First-principles data

Compound & Case & Theory & Remark & Result \\
\hline
5-layer stack of BN in Ab Ca Ac Ca Ab stacking & site letters run upward through the stack, cations lowercase and anions uppercase & r2SCAN+rVV10 & not checked against measurements & mean electrostatic potential at layer 2's atoms minus layer 1's (from the bottom) -90.9 mV; electron transfer upward from layer 1 to layer 2 2.96 ×10¹² cm⁻²; mean electrostatic potential at layer 3's atoms minus layer 2's (from the bottom) 1.1 mV; electron transfer upward from layer 2 to layer 3 -0.03 ×10¹² cm⁻²; mean electrostatic potential at layer 4's atoms minus layer 3's (from the bottom) -1.1 mV; electron transfer upward from layer 3 to layer 4 0.03 ×10¹² cm⁻² \\
a 5-layer stack of WS2 in AbA BcB CaC AbA CaC stacking & sites lettered from the bottom, anions in capitals & optB86b-vdW & not checked against measurements & mean electrostatic potential at layer 2's atoms minus layer 1's (from the bottom) -49.6 mV; mean electrostatic potential at layer 3's atoms minus layer 2's (from the bottom) -57.6 mV; mean electrostatic potential at layer 4's atoms minus layer 3's (from the bottom) -56.9 mV; mean electrostatic potential at layer 5's atoms minus layer 4's (from the bottom) 48.8 mV \\
5-layer WSe2 slab with the stacking sequence AbA-CaC-AbA-CaC-AbA & site letters run upward through the stack, cations lowercase and anions uppercase & optB86b-vdW & not checked against measurements & mean electrostatic potential at layer 2's atoms minus layer 1's (from the bottom) 57.2 mV; mean electrostatic potential at layer 3's atoms minus layer 2's (from the bottom) -47.5 mV; mean electrostatic potential at layer 4's atoms minus layer 3's (from the bottom) 47.5 mV; mean electrostatic potential at layer 5's atoms minus layer 4's (from the bottom) -57.2 mV \\
6-layer MoS2 with AbA BcB CaC AbA BcB CaC stacking & site letters run upward through the stack, cations lowercase and anions uppercase & rev-vdW-DF2 & not checked against measurements & mean electrostatic potential at layer 2's atoms minus layer 1's (from the bottom) -53.1 mV; mean electrostatic potential at layer 3's atoms minus layer 2's (from the bottom) -63.2 mV; mean electrostatic potential at layer 4's atoms minus layer 3's (from the bottom) -63.4 mV; mean electrostatic potential at layer 5's atoms minus layer 4's (from the bottom) -63.4 mV; mean electrostatic potential at layer 6's atoms minus layer 5's (from the bottom) -71.6 mV \\